Simulation summary

Compound  Symmetry  System  Theory  Remark  Result
Ta₃AlC  Cmcm  (130) surface  r²SCAN  -  surface energy γ 2.33 J/m²
MgCd₁₅Zn₁₆Te₃₁S  Cm  -  HSEsol  -  mean atomic volume 30.5 Å^3/atom
TiVO₄  P2₁/m  (010) surface  r2SCAN+rVV10  -  surface energy γ 0.95 J/m²
Ba₄Fe₃Cr(SO₄)₈  P1̄  -  r2SCAN+U  -  crystallographic density Dx 3.87 g/cm3; energy relative to competing phases 35 meV/atom
AgZnAsO₄  P6₃  -  HSE  -  computed direct gap Eg^dir 2.80 eV; computed Eg (with SOC) 2.73 eV
MgIrSn  Fddd  -  r²SCAN  -  shear modulus 37 GPa; Young's modulus of elasticity 100 GPa
Li₂BeZnGa₂As₄  P4̄m2  -  r2SCAN+rVV10  -  energy relative to competing phases 41 meV/atom
cubic perovskite BaNbO₃  -  (211) surface  r2SCAN+rVV10  -  work function 2.62 eV
Mg11Hg4SnTe16  C222  no spin  HSEsol  -  mean atomic volume 33.9 Å^3/atom
Sc₄V₆C₉  Cm  compare: mixture  RPBE against the same mixture relaxed again  -  RPBE formation energy with respect to the mixture of competing phases 82 meV/atom
VCoSn4  P4/nbm  (110) surface  r²SCAN  -  r2SCAN energy change on adsorption of H₂ without dissociation -0.21 eV
AgMg₃Pd(PO₄)₃  C2/c  -  G₀W₀@r2SCAN (with r2SCAN's spin-orbit coupling added)  -  computed Eg^dir (G0W0+SOC) 3.78 eV; computed energy of the minimum direct gap above Eg in G₀W₀ with SO coupling 0.01 eV
Li₁₀Mg₄O₉  P4₂/nmc  -  HSE  -  computed band-gap energy 5.63 eV
Lu₂Y₂C₃  I4̄  -  r2SCAN+rVV10  -  formation energy -0.47 eV atom⁻¹
Ni21B20  C2/m  (11-2) surface, no spin  r²SCAN  -  work function 5.25 eV
Be2AlSi2N5  P21  -  r²SCAN  -  shear modulus 168 GPa; Young's modulus of elasticity 404 GPa
In₉AlSb₂As₈  P4̄  (120) surface, alternative slab cut  r2SCAN+rVV10  -  surface energy γ 0.75 J/m²
ErCu₄Ag  F4̄3m  -  r²SCAN  4f levels left out  computed band-gap energy 0.00 eV
InAlO3  Pnma  interstitial H  the study of a defect in DD-RSH-CAM (with r2SCAN's lattice and size correction)  -  H⁺ interstitial formation energy for EF at the top of the valence band (DD-RSH-CAM, chemical potential set by H₂ gas) -2.59 eV
tetrafluoroethylene  P2₁/c  -  HSE  -  computed direct gap Eg^dir 6.66 eV
InGa₃Sb₃As  Pmn2₁  -  the study of doping limits (r2SCAN+rVV10, against HSE06's band edges)  -  VBM-referenced Fermi energy at the hole-doping limit -0.95 eV; n-type dopability limit below the conduction-band minimum (CBM) -0.42 eV
BaGd₇Sc₇HfO₁₆  Cm  (110) surface  r²SCAN  may be polar  surface energy γ 0.86 J/m²
Rb₂Sc₆Te₉  P6₃/mcm  -  r2SCAN+rVV10  -  mean atomic volume 32.5 Å^3/atom
Fe₂Zn  C2/m  -  r²SCAN  -  energy relative to competing phases 17 meV/atom; total density of states (TDOS) at EF 0.49 per eV per atom